Simulation summary

r2SCAN+rVV10 predicts that tetragonal La5Te4Zn (I4/m, #87) has a bulk modulus K of 57 GPa.
r2SCAN+U predicts that CuFeO3 (R-3) has a bulk modulus K of 209 GPa.
r2SCAN+rVV10 gives C14H14CuN4O8 (P-1) a bulk modulus K of 23 GPa.
r2SCAN+rVV10 predicts that P2O3 (P21) has a bulk modulus K of 25 GPa.
r2SCAN+rVV10 predicts that orthorhombic Bi4SrTi3 (Fmmm, #69) has a bulk modulus K of 60 GPa.
r2SCAN+rVV10 predicts that monoclinic CrS6Ti2 (C2/m, #12) has a bulk modulus K of 40 GPa.
r2SCAN+rVV10 predicts that tetragonal CuGa2LiTe4 (I-4, #82) has a bulk modulus K of 44 GPa.
r²SCAN gives triclinic Au4GaSb (P-1, #2) a bulk modulus K of 90 GPa.
r2SCAN+rVV10 predicts that 1T-PtSe2 (P-3m1, #164) has a bulk modulus K of 46 GPa.
r²SCAN gives tetragonal Al2CoFe (P4/mmm, #123) a bulk modulus K of 153 GPa.
r2SCAN+rVV10 predicts that triclinic C34H24N6O10Zn2 (P-1, #2) has a bulk modulus K of 18 GPa.
r²SCAN predicts that tetragonal GaIr2SiSr (P4/nmm, #129) has a bulk modulus K of 146 GPa.